| Formula | Symmetry | Theory | Bulk modulus [GPa] |
|---|---|---|---|
| Hg3S2Se | R3m | PBEsol | 57 |
| BaAs | P63/mmc | vdW-DF-C09 | 40 |
| In2GaAlSb4 | P3m1 | PET-OMAD-S (machine-learned potential) | 44 |
| zinc mercury telluride Zn2Hg3Te5 | I-4m2 | Stillinger-Weber (force field) | 46 |